{"compound": "InGaZnO4 in non-crystalline form", "system": "reaction Ga-O + HCl → Ga-Cl + H-O of one molecule with one Ga-O bond, at one 1.87 Å bond picked for a low transition state, with the attacked Ga bonded to 5 O, and the leaving O to 2 Ga and 1 Zn at angles of 115° and 123° to the bond", "method": "PBE0-D3(BJ) on r2SCAN+rVV10 geometries", "remark": "a learned potential made the glass; the molecule falls apart with no barrier; the attacked bond doesn't fully break", "calculated product-state energy gap of the cell at the Gamma point [eV]": 3.39}
{"compound": "amorphous SiBCN with 8% H (modelled as Si28B24N54C8H10)", "system": "reaction B-C + HBr → B-Br + H-C of one molecule with one B-C bond, at one 1.65 Å bond picked as typical, with the attacked B bonded to 2 N and 1 C, and the leaving C to 3 B and 1 Si at angles of 103°, 113° and 117° to the bond", "method": "PBE0-D3(BJ) on r2SCAN+rVV10 geometries", "remark": "the glass is a bond-switching model; this glass's gap and easiest reactions may be those of defects", "calculated band gap Eg at Γ of the pristine host (no molecule present) [eV]": 4.09}
{"compound": "amorphous C96H54 (a-C:H, [H] = 36 at.%)", "system": "reaction C=C + HBr → C(Br)-CH of one molecule with one C=C bond, at one 1.34 Å bond picked as typical, with the attacked C bonded to 1 H and 2 C, and the double bond's other C to 3 C at angles of 114° and 123° to the bond", "method": "r2SCAN+rVV10", "remark": "the glass is a bond-switching model; the molecule is no longer intact at the start", "calculated cell bandgap at the Γ point with the molecule adjacent, prior to reaction [eV]": 0.72}
{"compound": "La2Hf2O7 in non-crystalline form", "system": "reaction La-O + NH3 → La-NH2 + H-O of one molecule with one La-O bond, at one 2.41 Å bond picked for a low transition state and for a low product, with the attacked La bonded to 6 O, and the leaving O to 1 Hf and 2 La at angles of 86° and 117° to the bond", "method": "r2SCAN+rVV10", "remark": "a learned potential made the glass", "calculated band gap Eg at Γ of the pristine host (no molecule present) [eV]": 4.23, "calculated cell bandgap at the Γ point with the molecule adjacent, prior to reaction [eV]": 4.26, "calculated Γ-point band gap of the cell at the transition state [eV]": 4.27, "calculated product-state energy gap of the cell at the Gamma point [eV]": 4.32}
{"compound": "amorphous SiO_x network with stoichiometry x = 1.75 (represented by Si40O70)", "system": "reaction Si-O + HBr → Si-Br + H-O of one molecule with one Si-O bond, at one 1.63 Å bond picked as typical, with the attacked Si bonded to 3 O and 1 Si, and the leaving O to 2 Si at an angle of 147° to the bond", "method": "PBE0-D3(BJ) on r2SCAN+rVV10 geometries", "remark": "the glass is a bond-switching model; the attacked bond doesn't fully break; a higher saddle may lie on the way", "calculated Γ-point band gap of the cell at the transition state [eV]": 6.29}
{"compound": "Y2O3 in non-crystalline form", "system": "reaction Y-O + HCl → Y-Cl + H-O of one molecule with one Y-O bond, at one 2.22 Å bond picked as typical, with the attacked Y bonded to 6 O, and the leaving O to 4 Y at angles of 104°, 106° and 135° to the bond", "method": "PBE0-D3(BJ) on r2SCAN+rVV10 geometries", "remark": "a learned potential made the glass", "calculated band gap Eg at Γ of the pristine host (no molecule present) [eV]": 5.95}
{"compound": "amorphous Zn2SiO4", "system": "reaction Zn-O + NH3 → Zn-NH2 + H-O of one molecule with one Zn-O bond, at one 1.98 Å bond picked as typical, with the attacked Zn bonded to 4 O, and the leaving O to 1 Si and 2 Zn at angles of 100° and 121° to the bond", "method": "r2SCAN+rVV10", "remark": "a learned potential made the glass; the attacked bond doesn't fully break", "calculated Γ-point band gap of the cell at the transition state [eV]": 2.33, "calculated product-state energy gap of the cell at the Gamma point [eV]": 2.17}
{"compound": "amorphous HfAl2O5", "system": "reaction Al-O + H2 → Al-H + H-O of one molecule with one Al-O bond, at one 1.79 Å bond picked as typical, with the attacked Al bonded to 4 O, and the leaving O to 1 Al and 2 Hf at angles of 120° and 128° to the bond", "method": "PBE0-D3(BJ) on r2SCAN+rVV10 geometries", "remark": "a learned potential made the glass", "calculated band gap Eg at Γ of the pristine host (no molecule present) [eV]": 6.43, "calculated cell bandgap at the Γ point with the molecule adjacent, prior to reaction [eV]": 6.46}
{"compound": "Al3O3N in non-crystalline form", "system": "reaction Al-O + HBr → Al-Br + H-O of one molecule with one Al-O bond, at one 1.76 Å bond picked as typical, with the attacked Al bonded to 2 O and 2 N, and the leaving O to 3 Al at angles of 93° and 137° to the bond", "method": "PBE0-D3(BJ) on r2SCAN+rVV10 geometries", "remark": "a learned potential made the glass", "calculated band gap Eg at Γ of the pristine host (no molecule present) [eV]": 5.47, "calculated cell bandgap at the Γ point with the molecule adjacent, prior to reaction [eV]": 5.54}
{"compound": "Hf2Si2O5N2 in non-crystalline form", "system": "reaction Si-N + HCl → Si-Cl + H-N of one molecule with one Si-N bond, at one 1.7 Å bond picked for a low transition state, with the attacked Si bonded to 3 O and 1 N, and the leaving N to 2 Si and 2 Hf at angles of 88°, 121° and 142° to the bond", "method": "PBE0-D3(BJ) on r2SCAN+rVV10 geometries", "remark": "a learned potential made the glass; the attacked bond doesn't fully break", "calculated product-state energy gap of the cell at the Gamma point [eV]": 5.05}
{"compound": "amorphous GeSe2", "system": "reaction Se-Se + CH3OH → Se-OCH3 + H-Se of one molecule with one Se-Se bond, at one 2.35 Å bond picked as typical, with the attacked Se bonded to 1 Se and 1 Ge, and the leaving Se to 1 Se and 1 Ge at an angle of 97° to the bond", "method": "PBE0-D3(BJ) on r2SCAN+rVV10 geometries", "remark": "a learned potential made the glass", "calculated band gap Eg at Γ of the pristine host (no molecule present) [eV]": 2.03, "calculated cell bandgap at the Γ point with the molecule adjacent, prior to reaction [eV]": 2.04, "calculated Γ-point band gap of the cell at the transition state [eV]": 2.07, "calculated product-state energy gap of the cell at the Gamma point [eV]": 2.03}
{"compound": "Si4O5N2 in non-crystalline form", "system": "reaction Si-O + HBr → Si-Br + H-O of one molecule with one Si-O bond, at one 1.62 Å bond picked for a low transition state, with the attacked Si bonded to 2 O and 2 N, and the leaving O to 2 Si at an angle of 132° to the bond", "method": "PBE0-D3(BJ) on r2SCAN+rVV10 geometries", "remark": "a learned potential made the glass; the attacked bond doesn't fully break", "calculated Γ-point band gap of the cell at the transition state [eV]": 6.00, "calculated product-state energy gap of the cell at the Gamma point [eV]": 5.95}